Computed values

crystal; symmetry; case; method; result
h-BN; -; -3% uniaxial strain along [1-100]; rev-vdW-DF2; "energy relative to the unstrained cell 21.97 meV/atom; uniaxial stress, positive in tension -26.32 GPa"
YLuO3; P-3m1; -; PBE; "density 7.840 g/cm³; mean distance to the nearest neighbour 2.249 Å; lattice constant a 3.618 Å; lattice constant c 11.65 Å; mean distance from the Y site to its 7 nearest neighbours 2.371 Å"
ZnSiO3; Ibam; +1% uniaxial strain along [010]; HSE06@PBE; theoretical band gap 5.41 eV
Ta3Ru3Ge2Si; P-6; -; PBEsol; theoretical band gap 0.00 eV